DFT results

r²SCAN gives a Ga atom (neighbours O at 1.83, 1.84 and 1.94 Å; H at 1.54 Å; nearest metal Ga at 2.91 Å; 1.54 Å from the defect) at interstitial H (charge -1; as H on metal; nearest metals Ga at 1.5 Å, Ga at 2.6 Å, Ga at 3.4 Å, Ga at 3.4 Å and Ga at 3.5 Å) in Ga₂O₃ in the amorphous phase (remark: such values missed their lab check; a learned potential made the glass; usually not the lowest form at this charge) a ⁷¹Ga C_Q of -25.3 MHz and an electric field gradient asymmetry parameter of 0.76.

r²SCAN gives a Ga atom (bonded to 4 O; 3.91 Å from the defect) at an O vacancy (charge 0; the missing O was bonded to 3 Ga; nearest metals Ga at 1.9 Å, Ga at 2.2 Å, Ga at 2.4 Å, Ga at 2.6 Å and Ga at 3.9 Å) in amorphous In-Ga oxide (In:Ga = 1:5) (remark: such values missed their lab check; a learned potential made the glass) a ⁷¹Ga C_Q of 22.9 MHz and an electric field gradient asymmetry parameter of 0.65.